Calculated properties

Within GGA-PBE, a two-dimensional structure of ordered HfSe1.25S0.75 is found to have an ionisation energy of 5.8 eV.

Pb2SeSO6 in Pm was studied in GGA-PBEsol, where its density equals 6.870 g/cm³, its mean distance to the closest neighbouring atom equals 1.813 Å, its a-axis lattice constant equals 4.495 Å, its cell parameter along the b axis equals 5.408 Å, its unit cell dimension c equals 6.445 Å and its conventional unit-cell parameter β equals 106.5 deg.

Within r²SCAN, a (0001)-oriented surface of SnO2 in P3121 (film 10.4 angstroms in thickness) (remark: doubtful: it includes the strain energy of another functional's geometry) is found to have a γ_surf of 0.7 J/m2.

In2GaAlO6 in R-3 was studied in HSE06@PBE, where its theoretical bandgap energy equals 3.6 eV.